{"formula": "adsorbed SiH₂CH₃ on Si-terminated CoSi₂(111) carrying 9.9 pre-adsorbed Cl per nm²", "case": "1.12 nm² surface supercell", "xc": "r2SCAN+rVV10//rev-vdW-DF2", "remark": "the same calculation in rev-vdW-DF2 missed its lab check on clean surfaces; the surface itself rearranges; the layer rearranges into a higher form than its reference, and a lower one may exist; an adsorbed state may be short-lived; the layer has a lower arrangement that the search missed; may include a further rebuilding of the surface", "E_form (ref. CH₄(g), SiH₄(g), H₂(g)) [eV]": 1.68, "change in adsorption energy relative to the clean surface (positive = weaker binding) [eV]": 2.43}
{"formula": "interstitial oxygen in amorphous indium zinc oxide (In:Zn = 1:5)", "case": "site stable as a peroxide at charge 0, O coordinated by In (2.16 Å) and In (2.21 Å), its partner O by Zn (1.97 Å) and Zn (2.00 Å), with E_F at the CBM and the chemical potential taken from ½O₂", "xc": "HISS", "remark": "a learned potential made the glass; not checked against measurements, and a related check on crystals missed; one site in one model; includes a lasting rearrangement of the glass", "E_f (q = -2) [eV]": -2.16}
{"formula": "atomic H on I-precovered Mo(321) (5.4 I/nm²)", "case": "1.11 nm² surface supercell", "xc": "r2SCAN+rVV10//rev-vdW-DF2", "remark": "the same calculation in rev-vdW-DF2 missed its lab check on clean surfaces", "formation energy w.r.t. H₂ gas [eV]": -0.65, "change in adsorption energy relative to the clean surface (positive = weaker binding) [eV]": 0.25}
{"formula": "cyclo[CCCHCHCHCH] adsorbed on Pt(111)", "xc": "r2SCAN+rVV10//rev-vdW-DF2", "remark": "the same calculation in rev-vdW-DF2 missed its lab check", "E_f (vs. CH₄(g), H₂(g)) [eV]": 6.85}
{"formula": "CCHCHC adsorbed on O-precovered Rh(211) with 5.6 O atoms per nm²", "case": "1.07 nm² surface supercell", "xc": "RPBE//rev-vdW-DF2", "remark": "the same calculation in rev-vdW-DF2 missed its lab check on clean surfaces; the layer rearranges into a higher form than its reference, and a lower one may exist; the search may have missed a lower arrangement of the layer", "E_f (vs. CH₄(g), H₂(g)) [eV]": 6.03, "change in adsorption energy relative to the clean surface (positive = weaker binding) [eV]": 0.74}
{"formula": "oxygen interstitial close to the amorphous HfO₂/amorphous InGaZnO₄ interface", "case": "3.2 Å into the amorphous HfO2 from interface 2, bonded to 1 Hf + 1 O at charge +2, bonded to 1 Ga + 2 In + 1 Zn at charge -2, Fermi level at the VBM of amorphous InGaZnO4, against O2 molecules", "xc": "HSE06", "remark": "one site in one model; the defect moves or rebonds away from this site; not checked against measurements", "E_f (q = 0) [eV]": 0.74}
{"formula": "Ta(ads) on TaSi₂(101̄2) (Si termination, Cl precoverage 3.9 nm⁻²)", "case": "1.53 nm² surface supercell", "xc": "rev-vdW-DF2", "remark": "this method missed its lab check on clean surfaces; an adsorbed state may be short-lived", "E_f vs. bulk Ta [eV]": 1.13, "change in adsorption energy relative to the clean surface (positive = weaker binding) [eV]": 0.21}
{"formula": "near-interface O vacancy in Si₂N₂O/Si(001)", "case": "1.8 Å from interface 2 on the amorphous Si₂N₂O side, bonded to 2 Si atoms, E_F at the valence-band top of Si, relative to molecular O₂", "xc": "r2SCAN", "remark": "one site in one model; the defect moves or rebonds away from this site; its rebonding leaves an atom further out short of a bond; not checked against measurements", "E_f (q = +1) [eV]": 4.59}
{"formula": "CH₃CHI adsorbed on the Ru(0001) surface precovered with 9.8 × 10^14 CO/cm²", "case": "1.02 nm² surface supercell", "xc": "rev-vdW-DF2", "remark": "this method missed its lab check on clean surfaces; an adsorbed state may be short-lived", "E_form (ref. CH₄(g), HI(g), H₂(g)) [eV]": 1.13, "change in adsorption energy relative to the clean surface (positive = weaker binding) [eV]": -0.75}
{"formula": "interstitial K near the interface of SiO2 on Si(001) (model 2)", "case": "0.4 Å into the amorphous SiO2 from interface 1, bonded to 6 O at charge +1, Fermi level at the VBM of Si, against bcc K", "xc": "HSE06", "remark": "one site in one model; a hybrid's energy for a metal is a doubtful reference; not checked against measurements", "E_f (q = +1) [eV]": -2.04}
{"formula": "F on O's site in amorphous In-Ga oxide (In:Ga = 3:1)", "case": "mean over 4 sites with 3 In around the defect's anion, Fermi level at the conduction band minimum, against ½F2 and ½O2", "xc": "HSE06", "remark": "a learned potential made the glass; not checked against measurements; some sites trap no further electrons", "E_f (q = +1) [eV]": -1.39}
{"formula": "BH₂ adsorbed on F-precovered Ir(211) with 14.6 F atoms per nm²", "case": "1.09 nm² surface supercell", "xc": "r2SCAN+rVV10//rev-vdW-DF2", "remark": "the same calculation in rev-vdW-DF2 missed its lab check on clean surfaces; the layer rearranges into a higher form than its reference, and a lower one may exist; the layer has a lower arrangement that the search missed", "E_f (vs. BH₃(g), H₂(g)) [eV]": -2.36}
{"formula": "nitrogen substituting for oxygen near the interface of amorphous HfO₂ on amorphous SiO₂", "case": "1.3 Å into the amorphous HfO2 from interface 1, at a site bonded to 3 Hf, Fermi level at the VBM of amorphous HfO2, against N2 molecules and O2 molecules", "xc": "r2SCAN", "remark": "one site in one model; includes a wider rearrangement of the stack; not converged with the cell's size; an unsure charge correction; not checked against measurements", "E_f (q = +5) [eV]": -0.04}
{"formula": "H(ads) on NbSi₂(101̄2) (Si termination, N precoverage 5.9 nm⁻²)", "case": "1.53 nm² surface supercell", "xc": "r2SCAN+rVV10//rev-vdW-DF2", "remark": "the same calculation in rev-vdW-DF2 missed its lab check on clean surfaces; the surface itself rearranges; the layer has a lower arrangement that the search missed", "formation energy w.r.t. H₂ gas [eV]": -0.54, "change in adsorption energy relative to the clean surface (positive = weaker binding) [eV]": 0.00}
{"formula": "silicon vacancy (V_Si) near the interface of SiO₂ with (110)-oriented Si₀.₇₅Ge₀.₂₅ coherently strained to silicon", "case": "z = 6.5 Å into Si₀.₇₅Ge₀.₂₅ from interface 2, NN: 2 Ge + 2 Si, E_F = Si₀.₇₅Ge₀.₂₅ VBM, against Si", "xc": "HISS", "remark": "one site in one model; a nearby site is lower; a lower state of another sort isn't counted; not checked against measurements", "E_f (q = -2) [eV]": 5.96}
{"formula": "atomic hydrogen adsorbed on the Si-terminated (111) surface of NiSi₂ with 5.2 preadsorbed CH₃ per nm²", "case": "1.15 nm² surface supercell", "xc": "optB88-vdW//rev-vdW-DF2", "remark": "the same calculation in rev-vdW-DF2 missed its lab check on clean surfaces", "formation energy w.r.t. H₂ gas [eV]": -0.27, "change in adsorption energy relative to the clean surface (positive = weaker binding) [eV]": 0.03}
{"formula": "SiH2CH3 adsorbed on Si-terminated PtSi(011) (axes b < a < c) precovered with 15.8 Si per nm²", "case": "1.58 nm² cell", "xc": "optB88-vdW//rev-vdW-DF2", "remark": "the same calculation in rev-vdW-DF2 missed its lab check on clean surfaces; the surface itself rearranges; the layer rearranges into a lower form than its reference; the search may have missed a lower arrangement of the layer", "E_form (ref. CH₄(g), SiH₄(g), H₂(g)) [eV]": -0.88, "change in adsorption energy relative to the clean surface (positive = weaker binding) [eV]": -0.08}
{"formula": "Rh(CH2CHCH2) adsorbed on Si-terminated MnP-type RhSi(011) (axes b < a < c) precovered with 6.3 Cl per nm²", "case": "1.58 nm² cell", "xc": "RPBE//rev-vdW-DF2", "remark": "the same calculation in rev-vdW-DF2 missed its lab check on clean surfaces", "ΔE_f (vs. Rh(s), CH₄(g), H₂(g)) [eV]": 3.47, "change in adsorption energy relative to the clean surface (positive = weaker binding) [eV]": 0.65}
{"formula": "Ni(CH3NC(CH3)NCH2)(Me-amd) adsorbed on Ni(111)", "case": "Me-amd: N,N'-dimethylacetamidinate", "xc": "r2SCAN+rVV10//rev-vdW-DF2", "remark": "the same calculation in rev-vdW-DF2 missed its lab check", "E_form using solid Ni and CH₄, NH₃ and H₂ gases as references [eV]": 8.34}
{"formula": "F on O's site in amorphous In-Ga-Zn oxide (In:Ga:Zn = 5:1:6)", "case": "at an O site originally bonded to Ga at 1.84 Å, In at 2.06 Å, In at 2.16 Å, Fermi level at the conduction band minimum, against ½F2 and ½O2", "xc": "HSE06 (relaxed in HSE06)", "remark": "a learned potential made the glass; not checked against measurements; one site in one model; includes a lasting rearrangement of the glass", "E_f (q = +1) [eV]": -1.11}
{"formula": "F_O defect in a-Ga-Zn-O (Ga/Zn = 1/1)", "case": "at an O site with original Ga–O bonds of 1.85 and 1.89 Å and Zn–O bonds of 2.12 and 2.25 Å, E_F at the CBM, referenced to ½F₂ and ½O₂", "xc": "HISS", "remark": "a learned potential made the glass; not checked against measurements; one site in one model", "E_f (q = +1) [eV]": 0.31, "E_f (q = -1) [eV]": 0.12}
{"formula": "SiHN(C(CH₃)(NCH₃))(CH₃) adsorbed on Ni/Si-terminated NiSi(010) (axes b < a < c)", "xc": "rev-vdW-DF2", "remark": "this method missed its lab check", "E_f (vs. CH₄(g), NH₃(g), SiH₄(g), H₂(g)) [eV]": 1.91}
{"formula": "oxygen interstitial close to the amorphous HfO₂/amorphous Al₂O₃ interface", "case": "1.8 Å into the amorphous HfO₂ layer from interface #1, charge-+2 geometry bonded to 2 Al + 1 O, charge--2 geometry bonded to 4 Al, E_F at a-HfO₂ VBM, against the O₂ molecule", "xc": "HISS", "remark": "one site in one model; the defect moves or rebonds away from this site; not checked against measurements", "E_f (q = 0) [eV]": 0.70}
{"formula": "atomic H adsorbed on Al/Ni-terminated NiAl(110) precovered with 2.4 acac per nm²", "case": "1.64 nm² cell, acac: acetylacetonate", "xc": "r2SCAN+rVV10//rev-vdW-DF2", "remark": "the same calculation in rev-vdW-DF2 missed its lab check on clean surfaces; the layer rearranges into a lower form than its reference", "formation energy w.r.t. H₂ gas [eV]": -0.56}